DFT results

| Crystal | Case | Functional | Remark | Result |
|---|---|---|---|---|
| the aqueous cleavage of the Si-H bond of Si(NH2)3-H (a cluster model of hydrogen-rich nitride or polysilazane) by water | 3 further explicit waters, in pure water, associative path | DLPNO-CCSD(T)/CBS//B3LYP-D4 plus ωB97M-V/SMD solvation | this method missed its lab check; probably overstates the barrier, as another protonated group would leave first | overall free-energy barrier ΔG‡ (25 °C, largest climb from the reactants or any earlier minimum, even an off-pathway one) 96.5 kJ/mol; log10 of the reaction rate per bond in 1/s from the Eyring equation for pure water at 25 °C -4.1 |
| wet chemical oxidation of the Ge-Si bond in SiGe (cluster model GeH₂(OH)-SiH₃) by aqueous H₂O₂ | microsolvated by 3 additional H2O, c(etchant) = 1 mol/L, oxidation in multiple steps | r²SCAN-D4/SMD//B3LYP-D4 | this method missed its lab check; ωB97M-V's barriers for Ge and SiGe are far above those from measured etch rates | Gibbs free energy barrier at 25 °C (largest rise from the reactants or any preceding minimum) 64.9 kJ/mol; base-10 logarithm of the per-bond Eyring rate in s⁻¹ at 25 °C and an etchant concentration of 1 mol L⁻¹ 1.4 |
| aqueous oxidation of the Si-Si bond of Si(SiH3)(CH3)(OH)-SiH3 (a cluster model of silicon with carbon) by peracetic acid | microsolvated by 3 additional H2O, c(etchant) = 1 mol/L, oxidation in multiple steps | LC-ωPBE-D3(BJ)/SMD//B3LYP-D4 | this method missed its lab check | Gibbs free energy barrier at 25 °C (largest rise from the reactants or any preceding minimum) 105.5 kJ/mol; base-10 logarithm of the per-bond Eyring rate in s⁻¹ at 25 °C and an etchant concentration of 1 mol L⁻¹ -5.7 |
| Si-N bond breaking by HF + H₃O⁺ (aqueous, SiO_xN_y cluster model Si(OSiH₃)(NH₂)₂-NHSiH₃) | reactants plus 3 explicit H2O, preformed etchant complex conc. 1 M, associative mechanism | ωB97M-V/C-PCM//B3LYP-D4 | this method missed its lab check; probably overstates the barrier, as another protonated group would leave first; ωB97M-V's Si-N barriers are far below those from measured etch rates | Gibbs free energy barrier at 25 °C (largest rise from the reactants or any preceding minimum) 23.0 kJ/mol; log10 of the pseudo-first-order Eyring rate constant per bond in s⁻¹ at 25 °C and 1 mol/L preassociated etchant 8.8 |
| aqueous cleavage of the Si-O bond of Si(OSi(OH)3)2(OH)-OSi(OH)3 (a cluster model of SiO2) by water | in neat water with 3 additional explicit waters, associative route | LC-ωPBE-D3(BJ)/SMD//B3LYP-D4 | this method missed its lab check | Gibbs free energy barrier at 25 °C (largest rise from the reactants or any preceding minimum) 81.4 kJ/mol; log10 of the reaction rate per bond in 1/s from the Eyring equation for pure water at 25 °C -1.5 |
| hydrolysis of the Ge-Ge bond in GeH(GeH₃)(OH)-GeH₃ (a cluster model of germanium) in aqueous solution | direct reaction in pure water with no adduct, 3 more waters included explicitly, alternative to the lowest route found | r²SCAN-D4/SMD//B3LYP-D4 | this method missed its lab check; the vibrations don't confirm a saddle; ωB97M-V's barriers for Ge and SiGe are far above those from measured etch rates | Gibbs free energy barrier at 25 °C (largest rise from the reactants or any preceding minimum) 136.0 kJ/mol |
| the aqueous cleavage of the Si-O bond of Si(OH)F2-OSiH3 (a cluster model of SiO2) by F⁻ | no further explicit waters, etchant at 1 mol/L, associative path | ωB97M-V/C-PCM//B3LYP-D4 | this method missed its lab check; with so few waters the separated reactants lie too high, so the etchant seems too reactive | Gibbs free energy barrier at 25 °C (largest rise from the reactants or any preceding minimum) 94.7 kJ/mol; base-10 logarithm of the per-bond Eyring rate in s⁻¹ at 25 °C and an etchant concentration of 1 mol L⁻¹ -3.8 |
| the aqueous cleavage of the Hf-O bond of Hf(OH)3-OZr(OH)3 (a cluster model of doped or mixed HfO2) by H3PO4 | 3 further explicit waters, etchant at 1 mol/L, an alternative to the lowest path found, a path on which the metal first binds the new group | ωB97M-V/SMD//B3LYP-D4 | this method missed its lab check; the metal has fewer neighbors than in many solids, so may react far more easily than its film; the metal may hold too few waters; ωB97M-V's barriers on metals are below measured ones; forms with a further bridge, which can be much lower, were left out | Gibbs free energy barrier at 25 °C (largest rise from the reactants or any preceding minimum) 90.7 kJ/mol |
| aqueous reaction in which a water molecule, assisted by HF, cleaves the Si-Cl bond of SiCl₃-Cl | second alternative to the lowest reaction path found, via an associative mechanism, 3 extra explicit waters, c(etchant) = 1 mol/L | r²SCAN-D4/SMD//B3LYP-D4 | this method missed its lab check | Gibbs free energy barrier at 25 °C (largest rise from the reactants or any preceding minimum) 63.0 kJ/mol |
| the aqueous cleavage of the In-O bond of In(OH)2(H2O)-OIn(OH)2(H2O) (a cluster model of In2O3) by H2O2 (keeping its O-O bond) | 3 further explicit waters, etchant at 1 mol/L, a path on which the metal first binds the new group | ωB97M-V/C-PCM//B3LYP-D4 | this method missed its lab check; the metal has fewer neighbors than in many solids, so may react far more easily than its film; the metal may hold too few waters; ωB97M-V's barriers on metals are below measured ones; forms with a further bridge, which can be much lower, were left out | Gibbs free energy barrier at 25 °C (largest rise from the reactants or any preceding minimum) 48.7 kJ/mol; base-10 logarithm of the per-bond Eyring rate in s⁻¹ at 25 °C and an etchant concentration of 1 mol L⁻¹ 4.3 |
| Ga-O bond cleavage by H₃PO₄ in aqueous solution in Ga(OH)₂(H₂O)-OZn(OH)(H₂O)₂ (a cluster model for In, Ga, Zn or Sn oxides such as IGZO or ITO) | 3 added explicit waters, c(etchant) = 1 mol/L, via initial addition of the new group to the metal | ωB97M-V/C-PCM//B3LYP-D4 | this method missed its lab check; the metal has fewer neighbors than in many solids, so may react far more easily than its film; the metal may hold too few waters; ωB97M-V's barriers on metals are below measured ones; forms with a further bridge, which can be much lower, were left out | Gibbs free energy barrier at 25 °C (largest rise from the reactants or any preceding minimum) 38.3 kJ/mol; base-10 logarithm of the per-bond Eyring rate in s⁻¹ at 25 °C and an etchant concentration of 1 mol L⁻¹ 6.1 |
| H₃PO₄-assisted hydrolysis of the Si–N bond in the silicon nitride cluster model Si(NH₂)₃-NH₂ in aqueous solution | plus 3 explicit H2O, etchant conc. 1 M, proceeding associatively | r²SCAN-D4/SMD//B3LYP-D4 | this method missed its lab check; ωB97M-V's Si-N barriers are far below those from measured etch rates | Gibbs free energy barrier at 25 °C (largest rise from the reactants or any preceding minimum) 36.1 kJ/mol; base-10 logarithm of the per-bond Eyring rate in s⁻¹ at 25 °C and an etchant concentration of 1 mol L⁻¹ 6.5 |
| aqueous cleavage of the Si-N bond of SiF2-NH in the ring SiF2NH(SiH2NH)2 (a cluster model of silicon nitride) by F⁻ | plus 3 explicit H2O, etchant conc. 1 M, proceeding associatively | LC-ωPBE-D3(BJ)/SMD//B3LYP-D4 | this method missed its lab check; ωB97M-V's Si-N barriers are far below those from measured etch rates | Gibbs free energy barrier at 25 °C (largest rise from the reactants or any preceding minimum) 76.5 kJ/mol; base-10 logarithm of the per-bond Eyring rate in s⁻¹ at 25 °C and an etchant concentration of 1 mol L⁻¹ -0.6 |
| aqueous-phase scission of the Si-O linkage by HF in the Si(CH₃)₃-OH cluster representing a low-κ SiCOH dielectric | extra explicit H2O: 3, etchant: 1 mol/L, pathway: direct, no adduct | DLPNO-CCSD(T)/CBS//B3LYP-D4 plus ωB97M-V/SMD solvation | this method missed its lab check | Gibbs free energy barrier at 25 °C (largest rise from the reactants or any preceding minimum) 107.6 kJ/mol; base-10 logarithm of the per-bond Eyring rate in s⁻¹ at 25 °C and an etchant concentration of 1 mol L⁻¹ -6.1 |
| the aqueous cleavage of the Si-N bond of Si(NH2)(OH)2-NH2 (a cluster model of silicon nitride) by F⁻ | 3 further explicit waters, etchant at 1 mol/L, associative path | r²SCAN-D4/SMD//B3LYP-D4 | this method missed its lab check; ωB97M-V's Si-N barriers are far below those from measured etch rates | Gibbs free energy barrier at 25 °C (largest rise from the reactants or any preceding minimum) 52.3 kJ/mol; base-10 logarithm of the per-bond Eyring rate in s⁻¹ at 25 °C and an etchant concentration of 1 mol L⁻¹ 3.6 |
| the aqueous cleavage of the Hf-O bond of Hf(OH)3-OAl(OH)2(H2O) (a cluster model of doped or mixed HfO2) by HF with H3O⁺ | 3 further explicit waters, etchant at 1 mol/L, its parts already together, a path on which the metal first binds the new group | PBE0-D3(BJ)/SMD//B3LYP-D4 | this method missed its lab check; the metal has fewer neighbors than in many solids, so may react far more easily than its film; the metal may hold too few waters; ωB97M-V's barriers on metals are below measured ones; forms with a further bridge, which can be much lower, were left out | Gibbs free energy barrier at 25 °C (largest rise from the reactants or any preceding minimum) 44.5 kJ/mol; log10 of the pseudo-first-order Eyring rate constant per bond in s⁻¹ at 25 °C and 1 mol/L preassociated etchant 5.0 |